| Compound | Symmetry | System | Theory | Remark | Result |
|---|---|---|---|---|---|
| cubic copper | Fm-3m | bromine atoms randomly occupying copper lattice sites, concentration of 2.9 per 100 host sites | r2SCAN on PBEsol geometries | - | rough proportion of the projected density of states (PDOS) at the Fermi energy due to copper 98 %; rough proportion of the projected density of states (PDOS) at the Fermi energy due to bromine 2 % |
| polar orthorhombic (Pca21) HfO2 with Na on 6.25% of the cation sites and compensating vacancies on 4.69% of the O sites | - | stress-free, one quasi-random Hf30Na2O61 cell, uniform polarization reversal through the tetragonal structure | DFT (r2SCAN) | the same calculation in r2SCAN+rVV10 missed its lab check; the tetragonal structure is distorted; real films switch at far lower fields | intrinsic switching field from the maximum slope of the energy path, forward 10.6 MV/cm; intrinsic Ec from the steepest slope of the path (backward) 12.6 MV/cm |
| rearranged form of bare β-Ga2O3(010) | - | recoil ejection of O from the surface, kick 25° from the outward normal at a random open azimuth to the O atom, which has 2 O-Ga bonds to the surface and is outermost, 1.37 nm² cell at 0 K, one trajectory after a recoil of 9.37 eV | r2SCAN molecular dynamics | - | restoring force F acting on the recoiling O atom at 73.08 fs 0.19 eV/Å |
| Ru(0001) (clean) | - | band of the C-C stretch of CH bonded to two C and two Ru (mixed with the bend of CH bonded to two C and Ru; the higher in wavenumber of 2 such; one mode per cell) at the reacting site after the step RuCp2 → C10H9Ru* + H* (RuCp2 dissociates at a C-H bond of a ring), computational cell 1.0 nm² in area | rev-vdW-DF2 | such values missed their lab check in r2SCAN+rVV10; the product may have lower forms | harmonic wavenumber 974 cm^-1 |
| Al(C2H5)3 adsorbed at 8.8 Cl nm⁻² precoverage on the Al-terminated γ-TiAl(110) surface | - | slab area 1.37 × 10⁻¹⁴ cm² per cell | r2SCAN+rVV10//rev-vdW-DF2 | the same calculation in rev-vdW-DF2 missed its lab check on clean surfaces; the surface itself rearranges; the layer rearranges into a lower form than its reference; an adsorbed state may be short-lived; the search may have missed a lower arrangement of the layer; may include a further rebuilding of the surface; the layer is metastable; the slab's lower magnetic state isn't used | binding energy to the surface (negative if bound) -0.71 eV |
| initially clean Mo(100) with 7.6 N atoms added per nm² | - | recoil ejection of Mo from the surface, surface-normal outward recoil, Mo with 9 Mo-Mo / 4 Mo-N bonds to the surface, 0.35 Å below the topmost atom, lateral cell 0.79 nm², 0 K | DFT (r2SCAN) | this method missed its lab check on differences between elements' cohesive energies | ΔE for removal of neutral Mo to infinity (all atoms frozen) 7.53 eV |
| SF6 on hydroxylated monoclinic HfO2(001) with 7.6 bridging OH per nm² | - | molecularly adsorbed at 0.95 per nm² | r2SCAN+rVV10 | - | adsorption-induced deformation energy of the surface 0.01 eV; molecular deformation energy on adsorption 0.01 eV; adsorbate-surface interaction energy relative to the deformed fragments -0.39 eV; nonlocal correlation contribution to the adsorption energy (dispersion) -0.27 eV |
| tetragonal P4mm PbZr0.5Ti0.5O3(001) ferroelectric capacitor with Al(001) electrodes under short-circuit boundary conditions | - | 16 cation planes thick, ending in (Zr,Ti)O2 below and PbO above, ordered alloy, fcc Al strained to fit the film, abrupt single-domain model | PBEsol with a finer k-mesh on r2SCAN+rVV10 geometries | not checked against measurements; an electrode reconstructed | energy difference between polarization states (up minus down) -0.92 J/m^2 |
| an extra Nb atom in hydrogenated amorphous silicon nitride (SiN:H) with 20% H | - | Fermi level at mid-gap | DFT (r2SCAN) | not checked against measurements; the glass is a bond-switching model; no lower charge was tried | most stable charge state 0.00 e |
| Zn2SnO4 (P4122) with 6.25% W substitution for Zn (1.5×10²¹ cm⁻³) | - | periodic neutral impurity centers of point group 2, first coordination shell of 6 O, pristine r2SCAN lattice vectors, non-SOC calculation | HSE06 on r2SCAN geometries | this method missed its lab check | Drude effective mass in the c direction of the dopant-free host with the same number of electrons in rigid bands 0.449 m₀; m*_opt ⊥ c (undoped host, rigid bands, same n) 0.457 m₀ |
| gaseous Ti(CF3)4 | - | name: tetrakis(trifluoromethyl)titanium | r2SCAN-D4//ωB97X-D3(BJ) | not checked against measurements; DFT may falsely share the charge between the ion's pieces | IE_ad (cation made up of loosely associated fragments) 4.22 eV |
| hydrogen-passivated Si(100)-2×1 surface with one hydrogen atom on each dimer atom | - | etch step H(g) → H (on the site's neighbour Si), with the surface's Si-Si parted (the first reaction of H• near the Si-Si back bond of (*Si)2(*SiH)SiH; biaxially strained by -2%), simulation box with 1.14 nm² in-plane area | HSE06-D3(BJ)//r2SCAN+rVV10 with a ωB97M-V cluster correction | not checked against measurements | product energy minus the sum of the isolated reactant energies -0.94 eV |
| SiH3OC(CH3)(CHC(CH3)(O)) adsorbed on Ni/Si-terminated NiSi(010) (axes b < a < c) | - | - | detailed balance with unit sticking on r2SCAN+rVV10//rev-vdW-DF2 | the same calculation in rev-vdW-DF2 missed its lab check on binding energies; a lower, chelated state may have been missed | base-10 logarithm of the desorption rate constant in s⁻¹ at 200 °C -18.7; base-10 logarithm of the desorption rate constant in s⁻¹ at 300 °C -11.6; base-10 logarithm of the desorption rate constant in s⁻¹ at 400 °C -6.7 |
| (101)-oriented α-cristobalite SiO2 with a single-silanol surface concentration of 4.9 × 10¹⁴ cm⁻² | - | surface O atom (bonded to Si, and to Zr of the adsorbate; 0.2 Å below the adsorbate-free surface's top heavy atom) beside the adsorbed product of the step O-Zr(C5H5)(NMe2)2* + O3 → O-Zr(NMe2)2(C5H5O3)* (earlier: ZrCp(NMe2)3 binds at O-H and loses NMe2 as HNMe2), surface coverage 0.61 nm⁻² | r2SCAN ΔSCF on r2SCAN+rVV10 geometries | its lab check passed, but had no case like this; the product may have lower forms | BE(O 1s) relative to E_vac of the surface prior to adsorption (single-line experimental calibration) 536.36 eV; ΔBE(O 1s) vs. the substrate peak -1.61 eV; initial-state O 1s chemical shift referenced to the substrate signal -0.80 eV; relaxation contribution to the O 1s chemical shift with respect to the substrate peak -0.81 eV |
| wurtzite aluminum nitride | - | defect pair of Al-site Y and Al-site Mg, charge 0, spin 1/2, about Cs symmetry, nucleus: N with 3 Al at 1.84 to 1.86 Å and 1 Mg at 1.98 Å, 3.09 Å from the atom with the most spin, mean of 2 alike | DD-PBE0 on HSE06 geometries | - | ¹⁴N isotropic hyperfine coupling constant 1.19 MHz; ¹⁴N anisotropic hyperfine constant b (A∥ = a + 2b) 1.70 MHz; CQ(¹⁴N) -0.54 MHz; Voronoi spin population of the atom 0.030 electrons |
| wurtzite GaN with Sr on 12.5% of the cation sites and Hf on 12.5% of the cation sites | - | stress-free, one quasi-random Ga36Sr6Hf6N48 cell, uniform polarization reversal through the layered hexagonal structure | DFT (r2SCAN) | the same calculation in r2SCAN+rVV10 missed its lab check; real films switch at far lower fields | intrinsic switching field from the maximum slope of the energy path, forward 29.0 MV/cm; intrinsic Ec from the steepest slope of the path (backward) 28.9 MV/cm |